Computed values

r2SCAN+D3(BJ)-ATM gives C₁₃H₁₀N₄O₅ [C2] (biaxial ε_∥ = +1.5%, (010) plane) (remark: doubtful) a hole mass (harmonic mean over directions) of 4.617 m_e.
PBEsol+D3(BJ) predicts that alpha-carbon tetrafluoride [C2/c] (under 3 GPa pressure) (remark: doubtful) has a hole mass (harmonic mean over directions) of 5.629 m_e.
optB88-vdW predicts that tetragonal WO3 [P4/ncc] (+2.4% uniaxial strain along [100]) has a hole mass (harmonic mean over directions) of 1.590 m_e.
r2SCAN+D3(BJ) gives C₆H₁₀O₆ [C2] (under 2 GPa pressure) (remark: doubtful) a hole mass (harmonic mean over directions) of 2.496 m_e.